First-principles data

* VNiB2 in Pnma: DFT-r2SCAN magnetic moment per atom 0.0 Bohr magnetons per atom
* SnMgLaH in No. 187: r2SCAN with independent particles and G0W0's gap, at long wavelengths zero-frequency birefringence at the independent-particle level 0.035, long-wavelength refractive index (IPA) 4.23
* TiCuRb3S4 in No. 5, temperature: 300: Boltzmann equation in r2SCAN r2SCAN BTE lattice thermal conductivity at room temperature, averaged over x, y and z 0.49 W/(m·K)
* MgCs4C16 in No. 164: DFT-r2SCAN volume 23 Å^3/atom